Calculated properties

When HF attack on a Sc(OH)F(H2O)-NHSc(OH)2(H2O) cluster representing ScN with Sc–N bond rupture in aqueous medium (with 3 extra explicit water molecules and 1 M etchant, route where the new group first attaches to the metal) is calculated with PBE0-D3(BJ)/SMD//B3LYP-D4 (remark: this method missed its lab check; the metal has fewer neighbors than in many solids, so may react far more easily than its film; the metal may hold too few waters; ωB97M-V's barriers on metals are below measured ones; forms with a further bridge, which can be much lower, were left out), the Gibbs energy barrier at 25 °C (largest rise from the reactants or any minimum reached first) is 44.3 kJ/mol and the log10 of the Eyring rate per bond in s⁻¹ (25 °C, 1 mol/L of etchant) is 5.0.
When the aqueous cleavage of the Si-Si bond of SiF3-SiH2CH3 (a cluster model of carbon-doped silicon) by water (3 further explicit waters, in pure water, a second alternative to the lowest path found, associative path) is calculated with r²SCAN-D4/SMD//B3LYP-D4 (remark: this method missed its lab check; a structure keeps a stray imaginary mode), the Gibbs energy barrier at 25 °C (largest rise from the reactants or any minimum reached first) is 112.9 kJ/mol.
When the acid hydrolysis of the Si-O bond in Si(OH)3-OH by aqueous H3O⁺ (associative pathway, 4 additional explicit waters, etchant concentration 1 mol/L) is calculated with r²SCAN-D4/SMD//B3LYP-D4 (remark: this method missed its lab check; probably too high, as the hydronium must stay beside the bond), the Gibbs energy barrier at 25 °C (largest rise from the reactants or any minimum reached first) is 60.4 kJ/mol and the log10 of the Eyring rate per bond in s⁻¹ (25 °C, 1 mol/L of etchant) is 2.2.
We ran LC-ωPBE-D3(BJ)/SMD//B3LYP-D4 on the aqueous cleavage of the Si-O bond of Si(CH3)(OH)2-OSiH3 (a cluster model of a low-k organosilicate) by HF (4 further explicit waters, etchant at 1 mol/L, associative path) (remark: this method missed its lab check) and found that its Gibbs energy barrier at 25 °C (largest rise from the reactants or any minimum reached first) is 71.2 kJ/mol and its log10 of the Eyring rate per bond in s⁻¹ (25 °C, 1 mol/L of etchant) is 0.3.
We ran r²SCAN-D4/SMD//B3LYP-D4 on the aqueous Ge–Si oxidation reaction between H2SO5 and the GeH(OH)2–SiH3 molecular cluster model of SiGe (3 extra waters included explicitly, relative to the preassociated etchant at 1 M, multistep oxidation path) (remark: this method missed its lab check; ωB97M-V's barriers for Ge and SiGe are far above those from measured etch rates) and found that its Gibbs energy barrier at 25 °C (largest rise from the reactants or any minimum reached first) is 69.8 kJ/mol and its log10 of the Eyring rate per bond in s⁻¹ (25 °C, 1 mol/L of preassociated etchant) is 0.6.
When the aqueous cleavage of the Si-O bond of Si(OSiH3)(CH3)2-OSiH3 (a cluster model of a low-k organosilicate) by H3PO4 with H3O⁺ (3 further explicit waters, etchant at 1 mol/L, its parts already together, an alternative to the lowest path found, direct path with no adduct) is calculated with LC-ωPBE-D3(BJ)/SMD//B3LYP-D4 (remark: this method missed its lab check), the Gibbs energy barrier at 25 °C (largest rise from the reactants or any minimum reached first) is 88.2 kJ/mol.
When Sn–O bond cleavage by HF in the tin silicate cluster model SnF3-OSi(OH)3 in aqueous solution (with 3 extra explicit water molecules and 1 M etchant, route where the new group first attaches to the metal) is calculated with PBE0-D3(BJ)/SMD//B3LYP-D4 (remark: this method missed its lab check; the metal has fewer neighbors than in many solids, so may react far more easily than its film; the metal may hold too few waters; ωB97M-V's barriers on metals are below measured ones; forms with a further bridge, which can be much lower, were left out), the Gibbs energy barrier at 25 °C (largest rise from the reactants or any minimum reached first) is 60.4 kJ/mol and the log10 of the Eyring rate per bond in s⁻¹ (25 °C, 1 mol/L of etchant) is 2.2.
We ran ωB97M-V/C-PCM//B3LYP-D4 on the aqueous In–As oxidation reaction between H2O2 and the InCl2(H2O)–AsH2 molecular cluster model of InAs (1 M etchant plus 3 more explicit water molecules, one-step oxidation channel, not the lowest channel identified) (remark: this method missed its lab check; a closed shell was kept, though an open one is lower; probably too high, as this functional overestimates saddles with a long O-O bond; the metal has fewer neighbors than in many solids, so may react far more easily than its film; the metal may hold too few waters; ωB97M-V's barriers on metals are below measured ones) and found that its Gibbs energy barrier at 25 °C (largest rise from the reactants or any minimum reached first) is 121.3 kJ/mol.
When the aqueous-phase scission of the Si-C linkage by OH⁻ in the Si(OH)3-CH3 cluster representing an organosilicate low-κ dielectric (no further explicit solvent waters, etchant at 1 M, associative pathway) is calculated with LC-ωPBE-D3(BJ)/SMD//B3LYP-D4 (remark: this method missed its lab check; B3LYP-D4 and ωB97M-V disagree, so the saddle may be misplaced; with so few waters the barrier may be far off), the Gibbs energy barrier at 25 °C (largest rise from the reactants or any minimum reached first) is 123.0 kJ/mol and the log10 of the Eyring rate per bond in s⁻¹ (25 °C, 1 mol/L of etchant) is -8.8.
When the aqueous cleavage of the Si-O bond of Si(OH)3-OB(OH)3⁻ (a cluster model of borosilicate glass) by H3PO4 with H3O⁺ (3 further explicit waters, etchant at 1 mol/L, its parts already together, a second alternative to the lowest path found, associative path) is calculated with ωB97M-V/C-PCM//B3LYP-D4 (remark: this method missed its lab check), the Gibbs energy barrier at 25 °C (largest rise from the reactants or any minimum reached first) is 56.3 kJ/mol.
We ran LC-ωPBE-D3(BJ)/SMD//B3LYP-D4 on the aqueous cleavage of the Si-O bond of Si(OH)3-OC(O)CH3 (a cluster model of deposited SiO2) by water (helped by H3PO4) (associative pathway, 3 additional explicit waters, etchant concentration 1 mol/L) (remark: this method missed its lab check) and found that its Gibbs energy barrier at 25 °C (largest rise from the reactants or any minimum reached first) is 47.6 kJ/mol and its log10 of the Eyring rate per bond in s⁻¹ (25 °C, 1 mol/L of etchant) is 4.5.
When the aqueous In–P oxidation reaction between H2O2 and the In(OH)2(H2O)–PH2 molecular cluster model of InP (no further explicit waters, etchant at 1 mol/L, an alternative to the lowest path found, multistep oxidation) is calculated with PBE0-D3(BJ)/SMD//B3LYP-D4 (remark: this method missed its lab check; the vibrations don't confirm a saddle; the metal has fewer neighbors than in many solids, so may react far more easily than its film; the metal may hold too few waters; ωB97M-V's barriers on metals are below measured ones), the Gibbs energy barrier at 25 °C (largest rise from the reactants or any minimum reached first) is 103.9 kJ/mol.